DFT results

Formula; Space group; Case; Theory; Calculated Eg [eV]
rhombohedral Au4MgYZn2; No. 166; (11-20) slab, 4.5 Å thick; PBEsol; 0.0